Computed values

According to r2SCAN meta-GGA, La3P2Te in P-3m1 has a net spin moment of 0.00 μ_B/atom.
According to r2SCAN meta-GGA, intermetallic Pd₃Zn₁₀ in #8 has a net spin moment of 0.00 μ_B/atom.
At the GGA-PBEsol level, Sc₆SbSe₄ in #63 shows a net spin moment of 0.00 μ_B/atom.
According to r2SCAN meta-GGA, the hafnium zirconium sulfide HfZr₃S₆ in #12 has a net spin moment of 0.00 μ_B/atom.
According to r2SCAN+rVV10, Bi2Al4O9 in Pbam has a net spin moment of 0.00 μ_B/atom.
At the r2SCAN meta-GGA level, the mercury zinc telluride Hg₂ZnTe₃ in #9 shows a net spin moment of 0.00 μ_B/atom.
At the r2SCAN meta-GGA level, intermetallic MnBe₂ in #194 shows a net spin moment of 0.00 μ_B/atom.
At the DFT-LDA level, SiTe2 in P-3m1 shows a net spin moment of 0.00 μ_B/atom.
At the r2SCAN meta-GGA level, intermetallic Y₄Mg₃Ir₂ in #10 shows a net spin moment of 0.00 μ_B/atom.
According to r2SCAN meta-GGA, AgInSnS4 in Imma has a net spin moment of 0.00 μ_B/atom.
According to r2SCAN meta-GGA, Heusler ScNi2Sn in Fm-3m has a net spin moment of 0.00 μ_B/atom.
At the r2SCAN meta-GGA level, MgPdIn4 in I4/mcm shows a net spin moment of 0.00 μ_B/atom.
At the r2SCAN meta-GGA level, MgLiBN₂ in #119 shows a net spin moment of 0.00 μ_B/atom.
At the HSE06 hybrid DFT level, the barium mercury oxide BaHgO₂ in #166 shows a net spin moment of 0.00 μ_B/atom.
According to r2SCAN+U, KNiPO4 in Pna21 has a net spin moment of 0.00 μ_B/atom.
At the r2SCAN meta-GGA level, ZnMgSi₂P₄ in #82 shows a net spin moment of 0.00 μ_B/atom.
At the r2SCAN+rVV10 level, SrAu8Bi3 in R3m shows a net spin moment of 0.00 μ_B/atom.
According to r2SCAN meta-GGA, Ba3Zn2P4 in C2/m has a net spin moment of 0.00 μ_B/atom.
At the r2SCAN meta-GGA level, the potassium vanadium iodide KV₂I₆ in #162 (remark: the magnetic order is undecided) shows a net spin moment of 0.56 μ_B/atom.
According to r2SCAN+rVV10, Sb4Te3 in R-3m has a net spin moment of 0.00 μ_B/atom.
At the r2SCAN meta-GGA level, Zr3SnO8 in P-1 shows a net spin moment of 0.00 μ_B/atom.
At the r2SCAN meta-GGA level, the niobium nitride Nb₃N₂ in #167 shows a net spin moment of 0.00 μ_B/atom.
According to r2SCAN+rVV10, intermetallic Ba₃Ga₄ in #71 (remark: the magnetic order is undecided) has a net spin moment of 0.04 μ_B/atom.
At the r2SCAN+rVV10 level, intermetallic HfNiBi in #216 shows a net spin moment of 0.00 μ_B/atom.